Crystal & Symmetry & Case & Functional & Remark & Spin-up minus spin-down electron count in the atom's Voronoi cell [electrons] \\
\hline
hafnium dioxide & Pca2$_{1}$ & Y dopant on a Hf site next to a Zr dopant on a Hf site, charge +1, spin 1, about C1 symmetry, nucleus: Y with 7 O at 2.14 to 2.42 Å, part of the defect, 4.63 Å from the atom with the most spin & PBEsol on HSE06 geometries & the electron may be partly the host's own & 0.003 \\
4H-SiC & P63mc & C on Si's site next to vanadium (V, which isn't a vacancy) on Si's site, 4H polytype, charge 0, spin 1/2, on the quasi-cubic site of Si and the quasi-cubic site of Si, about C1 symmetry, nucleus: Si with 4 C at 1.86 to 1.89 Å, 3.13 Å from the atom with the most spin & r2SCAN on HSE06 geometries & - & 0.008 \\